Simulation summary

formula; space group; system; method; remark; result
Co; Fm-3m; C-N pair (interstitial C and interstitial N), 108-site supercell; RPBE on rescaled r²SCAN geometries; not checked against measurements; binding energy (of the most stable configuration found, positive if they attract) -0.004 eV
Ti₅Si₃ (pentatitanium trisilicide); P6₃/mcm, no. 193; rhodium hopping between interstitial positions; RPBE on r²SCAN geometries; "not checked against measurements; a structure wasn't relaxed in its final electronic state"; "migration barrier (along [001]) 0.54 eV; migration barrier (in all three dimensions) 2.44 eV; solution energy at the highest saddle (against bulk Rh) 0.87 eV"
aqueous cleavage of the Zn-O bond of Zn(OH)(H2O)2-OGa(OH)2(H2O) (a cluster model of an oxide of In, Ga, Zn or Sn, such as IGZO or ITO) by HF with H3O⁺; -; 3 further explicit waters, etchant at 1 mol/L, its parts already together, a path on which the metal first binds the new group; r²SCAN-D4/SMD//B3LYP-D4; "this method missed its lab check; the change with temperature is unreliable; the metal has fewer neighbors than in many solids, so may react far more easily than its film; the metal may hold too few waters; ωB97M-V's barriers on metals are below measured ones; forms with a further bridge, which can be much lower, were left out"; log10 of the Eyring rate per bond in s⁻¹ (80 °C, 1 mol/L of preassociated etchant) 8.2
hydroxylated (1̄11) surface of monoclinic HfO₂ with 2.3 terminal and 2.3 bridging OH groups per nm²; -; C atom (bonded to 3 H, N and Hf) of intact adsorbed Hf(NEtMe)4, coverage 0.76 per nm²; r²SCAN ΔSCF on r²SCAN+rVV10 geometries; not checked against measurements; "core-level C 1s binding-energy shift (relative to C bonded to 3 H and N in gaseous Hf(NEtMe)4, a mean over 4 such atoms) -0.80 eV; initial-state part of the C 1s shift (relative to C bonded to 3 H and N in gaseous Hf(NEtMe)4, a mean over 4 such atoms) 0.45 eV; final-state (screening) part of the C 1s shift (relative to C bonded to 3 H and N in gaseous Hf(NEtMe)4, a mean over 4 such atoms) -1.25 eV"
a-InGaZnO₄ with 6.9 surface OH sites per nm²; -; "band of the symmetric Si-O stretch of O bonded to Ga and Si (mixed with the Ga-O stretch of O bonded to Ga and Si; one mode per cell) at the reacting site after the step O-H* + O-SiH2(NEt2)* → (O)2SiH2* + HNEt2 (earlier: SiH2(NEt2)2 binds at O-H and loses NEt2 as HNEt2), 1.2 nm² cell"; GGA-PBEsol; "such values missed their lab check in r2SCAN+rVV10; one small patch, and a learned potential made the glass; the product may have lower forms"; harmonic wavenumber 928 cm-1
ZnO (zinc oxide); -; Te_O, net spin 0 μB at charge +4 and 1 μB at charge +3, in a metastable form at charge +3; DD-r²SCAN; "the same atoms are lower as another defect; one charge is never the lowest (negative U); an unsure charge correction"; "mass-weighted displacement ΔQ between the charge states (+4/+3) 9.00 amu^½ Å; largest displacement of an atom between the charge states (+4/+3) 0.80 Å"
diamond (carbon); -; Li_C, net spin 1 μB at charge -2 and 0 μB at charge -3; HISS; "an unsure charge correction; such values missed their lab check"; "emission width at 0 K (electron capture at charge -2) 0.33 eV; emission width at 0 K (hole capture at charge -3) 0.30 eV"
C-type yttrium oxide; -; (Si_Y + Va_O) complex, charge +3, C1 symmetry, local vibrational mode: the highest of 4; RPBE at r²SCAN's lattice; its lab check passed, but had no case like this; harmonic wavenumber 792 cm-1
wurtzite GaN; P63mc; Si on Ga's site next to a vacancy of Ga, charge -2, C1 symmetry, local vibrational mode: the 2nd highest of 6 found about its light atoms, mostly of atoms other than the defect's Si; RPBE at r²SCAN's lattice; "the defect has a further local mode, which wasn't calculated; may lie within the host's longitudinal optical band"; harmonic wavenumber 754 cm-1
the reaction SiCl4* → SiCl3* + Cl* on Ru/Si-terminated CsCl-type RuSi(110) precovered with 6.2 CO per nm²; -; 0.97 nm² cell; harmonic transition-state theory on RPBE//rev-vdW-DF2; "may be too fast, as any rise to the separated fragments isn't counted; DFT didn't follow the whole path; the reactant is unbound in this method, so this means little"; "log10 of the forward rate constant in s⁻¹ (200 °C) -8.6; log10 of the forward rate constant in s⁻¹ (300 °C) -5.1; log10 of the forward rate constant in s⁻¹ (400 °C) -2.5"
the reaction CH3CH2I* → C2H5* + I* on Mo(110) precovered with 4.5 N(CH3)2 per nm²; -; 1.12 nm² cell; r²SCAN+rVV10//rev-vdW-DF2; "the same calculation in rev-vdW-DF2 missed its lab check on clean surfaces' barriers; the program warned about an electronic state; the layer rearranges into a higher form than its reference, and a lower one may exist; the barrier may be too low, as DFT didn't follow the whole path; the top lies below the separated reactants or products"; activation barrier from the adsorbed reactant -0.05 eV
α-quartz SiO2(10-10) with 7.6 vicinal silanols per nm²; -; reaction O-H* + InMe3 → O-InMe2* + CH4 (first ligand exchange), 1.31 nm² cell; RPBE//r²SCAN+rVV10; not checked against measurements; "adsorption energy before reaction (negative if bound) 0.18 eV; reaction energy (from the separated reactants to the separated products) -1.27 eV; reaction energy (from the separated reactants to the adsorbed products, before desorption) -1.17 eV; desorption energy of the gaseous product -0.11 eV"